Calculated properties

With rev-vdW-DF2, we obtain for the band of the wag of NH2 bonded to Hf and Si (the highest in wavenumber of 3 such; one mode per cell) at the reacting site after the step N-HfCl3* + N2H4 → N-HfCl2(NHNH2)* + HCl (earlier: HfCl4 binds at N-H and loses Cl as HCl) on β-Si₃N₄(0001) surface terminated with 6.0 NH₂ and 6.0 NH per nm² (cell covering 1.5 square nanometres) (remark: not checked against measurements; the product may have lower forms) an IR band intensity per simulation cell (electric field along the surface normal) of 21 km/mol. With ωB97X-D3(BJ), we obtain for the gas-phase insertion YCl3 + SiCl2 → Y(SiCl3)Cl2 (remark: a species has a lower isomer; the bond is only partly broken in the product) a d(Y–Cl) of the broken bond in the product of 2.61 angstrom, a Mayer bond order of the broken Y-Cl bond in the product of 0.56, a product Y-Si bond length (bond formed by the reaction) of 2.80 angstrom, an Y–Si Mayer bond order in the product (new bond) of 0.58, a product Si-Cl bond length (bond formed by the reaction) of 2.34 angstrom and a Si–Cl Mayer bond order in the product (new bond) of 0.66. With optB88-vdW//rev-vdW-DF2, we obtain for the reaction HCOOH* → COOH* + H* on Rh(111) precovered with 9.9 F per nm² (1.01 nm² cell) (remark: the same calculation in rev-vdW-DF2 missed its lab check on clean surfaces' barriers; the barrier may be too high, as the path starts above the reactants' lowest state) an activation barrier relative to the adsorbed reactant of 1.19 eV and an E_a,rev (from separately adsorbed products) of 0.79 eV. With r²SCAN-D4/SMD//B3LYP-D4 with no outer waters, we obtain for the aqueous conversion of [Fe(C2H8N2)(OH)(H2O)3]⁺ (distorted octahedral, quintet, ligand bound by 2 amine N) to [Fe(C2H8N2)(OH)(H2O)2]⁺ (trigonal bipyramidal, quintet, ligand bound by 2 amine N) (balanced by liquid water; ligand, in any protonation state: ethylenediamine) (remark: not checked against measurements) a standard free energy change ΔG° at 25 °C of -4.8 kJ/mol. Calculations on Li in solid solution in Ta (space group Im-3m, No. 229) with r²SCAN (remark: this method missed its lab check on differences between solutes) yield an activation energy for vacancy-mediated diffusion at equilibrium, referenced to the most stable site of 3.79 eV. Calculations on Ru(cymene)(chd) adsorbed on Ru(10-15) precovered with 11.8 H per nm² (1.69 nm² cell, chd: 1,3-cyclohexadiene, cymene: p-cymene) with RPBE//rev-vdW-DF2 (remark: the same calculation in rev-vdW-DF2 missed its lab check on clean surfaces; an adsorbate's ring lies on the surface, and has nearly left its metal; an adsorbed state may be short-lived; it may split as it lands) yield an adsorption energy, with more negative values meaning stronger binding of 0.48 eV and an adsorption energy difference from the bare surface (positive if weaker) of 2.53 eV. Calculations on an N atom (bonded to N and O) of intact adsorbed N2O on bare AlN(10-10) surface (surface coverage 1.08 nm⁻²) with HSE06 ΔSCF on r²SCAN+rVV10 geometries (remark: its lab check passed, but had no case like this; less sure, as electrons probably drifted into a level that the hole pulls down) yield a binding energy E_b of the nitrogen 1s level with respect to the vacuum level of the surface without adsorbates (calibrated to one measured line) of 405.73 eV and a N 1s CLS relative to the substrate component of 4.61 eV. With ωB97X-D3(BJ), we obtain for the gas-phase ligand exchange Cu(dmap)2 + Al(CH3)3 → Cu(dmap)(CH3) + Al(dmap)(CH3)2 (dmap: 1-dimethylamino-2-propoxide) a Cu–O interatomic distance for the bond that reacts in the first reactant of 1.88 angstrom, a Cu-O Mayer BO (reacting bond, reactant 1) of 1.17, a Hirshfeld stockholder charge of the first reactant's copper atom of 0.57 e, a length of the reacting Al–C bond in the second reactant of 1.96 angstrom, a Mayer bond index for the Al-C bond that reacts in the second reactant of 1.05 and a Hirshfeld partial charge on the Al atom of the second reactant of 0.59 e. With HSE06 on r²SCAN geometries, we obtain for interstitial Si at the C core of the Frank partial of vacancy type in SiC (space group P63mc) (4H polytype, Burgers vector 1/4[0001], line along ⟨11-20⟩, fault plane (0001), lowest core structure found, one defect per 12.3 Å of line) (remark: not checked against measurements) a ground-state charge of the core-segregated defect with E_F at the middle of the band gap of 1 e, a ground-state charge of the defect in bulk material away from the dislocation, E_F at the middle of the band gap of 2 e, a +2/+1 charge-state transition energy at the dislocation core, referenced to the bulk valence band edge of 1.13 eV, a +1/0 charge-state transition energy at the dislocation core, referenced to the bulk valence band edge of 1.70 eV, a charge transition level ε(+3/+2) in the bulk, relative to the VBM of 0.87 eV and a charge transition level ε(+2/0) in the bulk, relative to the VBM of 2.17 eV. Calculations on the reaction B-O + H2 → B-H + H-O of one molecule with one B-O bond in Si₃₀B₈O₇₂ glass (a borosilicate with cation ratio B:Si = 4:15) (average of 3 typical bonds) with rev-vdW-DF2 on r²SCAN+rVV10 geometries (remark: the same calculation in r2SCAN+rVV10 missed its lab check on reaction energies; the glass is a bond-switching model; at some sites the attacked bond doesn't fully break) yield an E(product) − E(empty glass) − E(free molecule) of 0.93 eV. With harmonic transition-state theory on r²SCAN+rVV10//rev-vdW-DF2, we obtain for CH₃NH* → CH₂NH* + H* on Si-terminated HfSi(210) (b < c < a) (remark: the same calculation in rev-vdW-DF2 missed its lab check on barriers) a log10 of the forward rate constant in s⁻¹ at 200 °C of 4.2, a log10 of the forward rate constant in s⁻¹ at 300 °C of 5.8, a log10 of the forward rate constant in s⁻¹ at 400 °C of 6.9 and a log10 of the reverse reaction rate per site in s⁻¹ at unit coverages and 300 °C of 6.5. Calculations on silicon on the phosphorus site (Si_P) in GaP (gallium phosphide) (minimum-energy configuration at every charge state) with HSE06 (remark: not checked against measurements) yield a ΔE_form at ε_vol = -1.5% (hydrostatic), q = -1, E_F at VBM of 34 meV, a ΔE_form at ε_vol = +1.5% (hydrostatic), q = -1, E_F at VBM of -35 meV, a formation energy shift for q = -1 at E_F = E_V under -2% in-plane biaxial strain on (001), energetically preferred orientation of -30 meV, a formation energy shift for q = -1 at E_F = E_V under +2% in-plane biaxial strain on (001), energetically preferred orientation of -191 meV, a change in defect formation energy at -1% strain under uniaxial stress along [110] for charge state -1, most favorable orientation, Fermi level at the VBM of -48 meV and a change in defect formation energy at +1% strain under uniaxial stress along [110] for charge state -1, most favorable orientation, Fermi level at the VBM of -47 meV. With r²SCAN molecular dynamics, we obtain for the recoil ejection of Ti from the surface of initially bare TiN(100), then modified (added O: 11.2 per nm²) (kick along the outward normal to the Ti atom, which has 1 Ti-N and 4 Ti-O bonds to the surface and lies 0.42 Å below the highest atom, 0.71 nm² cell at 0 K, one trajectory after a recoil of 23.52 eV) a restoring force on Ti at 53.42 fs of 1.60 eV/Å, a restoring force on Ti at 66.7 fs of 1.61 eV/Å, a restoring force on Ti at 81.44 fs of 0.93 eV/Å, a restoring force on Ti at 94.71 fs of 0.61 eV/Å and a restoring force on Ti at 111.42 fs of 0.48 eV/Å. Calculations on an O atom (bonded to 2 Al at 1.76 Å and 1 In at 2.15 Å; 4.3 Å from the defect's centre; 1.3 Å into the amorphous Al2O3 from the interface) at an In dangling bond (backed by two P and one O) (charge 0; spin moment 1 μB; 0.4 Å into the InP from the interface) in a stack of Al₂O₃/In-terminated InP(001) with HSE06 ΔSCF (remark: atoms' shifts narrowly missed their lab check; one small model of the interface; the mean of any spin-split line) yield an O 1s XPS peak shift toward higher binding energy from the average position inside the amorphous Al₂O₃ before the defect is introduced of -0.21 eV. With r²SCAN, we obtain for the tellurium-hydrogen pair (Te_As–Hᵢ) in AlAs (aluminum arsenide) (charge 0, atom: As with 4 Al at 2.43 to 2.46 Å, 3.0 Å from the defect) a ground-state partial charge on arsenic from Bader analysis of -2.00 e and a shift in the QTAIM atomic charge of As from its value in the defect-free crystal of -0.01 e. Calculations on a single Cu adatom on Pt(111) with a quarter monolayer of S with r²SCAN+rVV10 (remark: this method missed its lab check on metal adatoms; the program warned about an electronic state; the added element's arrangement is assumed) yield an adsorption energy relative to the free atom (negative = bound) of -3.168 eV.